Calculated properties

V₄Co₅Pd (Cm); PBEsol; density ρ: 8.703 g/cm³; average nearest-neighbor distance ⟨dNN⟩: 2.390 Å; lattice parameter along the a axis: 8.804 Å; unit-cell edge length b: 8.171 Å; c lattice constant: 6.719 Å; interaxial angle β in the conventional cell: 107.2 degrees
Ta2Si3Ge (Amm2); r²SCAN; density ρ: 9.634 g/cm³; average nearest-neighbor distance ⟨dNN⟩: 2.693 Å; lattice parameter along the a axis: 4.664 Å; unit-cell edge length b: 4.665 Å; c lattice constant: 8.219 Å; mean interatomic distance between germanium and its 10 nearest neighbouring atoms: 2.715 Å
Ag₄AlGa (Pm); PBEsol; density ρ: 9.014 g/cm³; average nearest-neighbor distance ⟨dNN⟩: 2.803 Å; mean interatomic distance between aluminum and its 12 nearest neighbouring atoms: 2.835 Å; mean interatomic distance between gallium and its 12 nearest neighbouring atoms: 2.844 Å
Cu₂Bi₂HfO₄SeS (Cmcm); r²SCAN; density ρ: 9.120 g/cm³; average nearest-neighbor distance ⟨dNN⟩: 2.309 Å; lattice parameter along the a axis: 5.291 Å; unit-cell edge length b: 23.41 Å; c lattice constant: 5.284 Å; mean interatomic distance between selenium and its 4 nearest neighbouring atoms: 2.487 Å
Mn₃CrCo₄Ge₄ (C2/m); r²SCAN; density ρ: 8.086 g/cm³; average nearest-neighbor distance ⟨dNN⟩: 2.448 Å; lattice parameter along the a axis: 12.78 Å; unit-cell edge length b: 4.055 Å; c lattice constant: 7.034 Å; interaxial angle β in the conventional cell: 123.2 degrees
Fe2Co2SiGe (Pmn21); r²SCAN; density ρ: 7.911 g/cm³; average nearest-neighbor distance ⟨dNN⟩: 2.363 Å; lattice parameter along the a axis: 3.892 Å; unit-cell edge length b: 4.950 Å; c lattice constant: 7.197 Å; mean interatomic distance between silicon and its 10 nearest neighbouring atoms: 2.481 Å
Sb2Te2SeS (P-1); PBEsol; density ρ: 5.893 g/cm³; average nearest-neighbor distance ⟨dNN⟩: 2.615 Å; lattice parameter along the a axis: 7.314 Å; unit-cell edge length b: 7.550 Å; c lattice constant: 7.769 Å; mean interatomic distance between selenium and its 3 nearest neighbouring atoms: 2.793 Å
TaMnNiRh₅ (Pmmm); r²SCAN; density ρ: 12.15 g/cm³; average nearest-neighbor distance ⟨dNN⟩: 2.662 Å; lattice parameter along the a axis: 3.736 Å; unit-cell edge length b: 5.416 Å; c lattice constant: 5.465 Å; mean interatomic distance between rhodium and its 12 nearest neighbouring atoms: 2.698 Å
BiSbSSe2 (P2/m); r2SCAN+D3(BJ); density ρ: 6.385 g/cm³; average nearest-neighbor distance ⟨dNN⟩: 2.809 Å; lattice parameter along the a axis: 7.005 Å; unit-cell edge length b: 4.033 Å; c lattice constant: 9.869 Å; interaxial angle β in the conventional cell: 103.8 degrees
BaAl2B2O7 (R32); r²SCAN; density ρ: 3.022 g/cm³; average nearest-neighbor distance ⟨dNN⟩: 1.564 Å; lattice parameter along the a axis: 5.028 Å; c lattice constant: 24.46 Å; mean interatomic distance between aluminum and its 4 nearest neighbouring atoms: 1.745 Å; vs experiment: a = 5.001, c = 24.387 Å (single crystal)
SrPbGe (Pnma); r²SCAN; density ρ: 6.864 g/cm³; average nearest-neighbor distance ⟨dNN⟩: 3.087 Å; lattice parameter along the a axis: 7.736 Å; unit-cell edge length b: 4.631 Å; c lattice constant: 9.925 Å; mean interatomic distance between germanium and its 9 nearest neighbouring atoms: 3.262 Å
HfZrO2 (P321); r²SCAN; density ρ: 9.898 g/cm³; average nearest-neighbor distance ⟨dNN⟩: 2.171 Å; lattice parameter along the a axis: 5.247 Å; c lattice constant: 6.369 Å; mean interatomic distance between zirconium and its 3 nearest neighbouring atoms: 2.214 Å; mean interatomic distance between hafnium and its 3 nearest neighbouring atoms: 2.204 Å
Rb₂InBiBr₄Cl₂ (P1); HSE06; density ρ: 3.725 g/cm³; average nearest-neighbor distance ⟨dNN⟩: 2.938 Å; lattice parameter along the a axis: 8.029 Å; unit-cell edge length b: 8.225 Å; c lattice constant: 8.128 Å; mean nearest-neighbour distance of Cl: 2.725 Å
Ta₃NbAu₈ (Immm); r²SCAN; density ρ: 17.86 g/cm³; average nearest-neighbor distance ⟨dNN⟩: 2.702 Å; lattice parameter along the a axis: 4.650 Å; unit-cell edge length b: 8.057 Å; c lattice constant: 10.98 Å; mean interatomic distance between niobium and its 14 nearest neighbouring atoms: 2.977 Å
MgCd₃SeSTe₂ (Cm); r²SCAN; density ρ: 5.001 g/cm³; average nearest-neighbor distance ⟨dNN⟩: 2.630 Å; lattice parameter along the a axis: 14.61 Å; unit-cell edge length b: 4.412 Å; c lattice constant: 7.630 Å; interaxial angle β in the conventional cell: 100.7 degrees
Ba₂ZnSb₂ (Cmc2₁); HSE06; density ρ: 5.293 g/cm³; average nearest-neighbor distance ⟨dNN⟩: 3.071 Å; lattice parameter along the a axis: 4.787 Å; unit-cell edge length b: 18.02 Å; c lattice constant: 8.491 Å; mean interatomic distance between antimony and its 2 nearest neighbouring atoms: 2.893 Å